Simulation summary

ZrPCl (P3m1, no. 156), +1.2% biaxial strain in the (0001) plane by PBE+D3(BJ) => unit cell dimension a 3.700 angstrom, unit-cell edge length c 5.868 angstrom, density ρ 3.764 g/cc, average nearest-neighbor distance ⟨dNN⟩ 2.580 angstrom, distance from chlorine to the closest atom in its first coordination shell 2.723 angstrom, maximum first-shell Cl–neighbour separation r_max 2.723 angstrom
AlGa2ScO6 (R3, no. 146) by PBE => lowest zone-center optical phonon frequency (negative if imaginary) 172.1 cm-1